DFT results

tetragonal SmPdGa3 (I4mm) by PBE -> mass per unit volume 7.89 g/cm^3, E_hull (compound itself excluded from the hull) 18 meV per atom, DOS(E_F) 0.41 per eV per atom